Sr2Pt4GaAs3 (P-4m2, no. 115) by r²SCAN -> energy width ΔE of the hyperbolic window 0.00 eV, mean ε2 over 800–2500 nm (interband only, no Drude term) 30
BaZnSnSb2 (Cmc2_1, no. 36) by r²SCAN+rVV10 -> shear modulus μ 21.4 GPa, E 53.9 GPa, ν 0.26, volumetric mass density 6.03 g/cm3, incompressibility K 34.2 GPa, universal anisotropy 1.1
C4H5N3O2 (P2_1/c, no. 14) by r²SCAN+rVV10 shifted to the HSE06 gap -> refractive index n at 36° from [100] (λ = 589 nm) 1.45, n_b(589 nm) 1.77, principal refractive index at 589 nm (axis inclined 48° to c) 1.83
FeCo5Pt6 (Immm) by r²SCAN -> net magnetization 1.3 μB per atom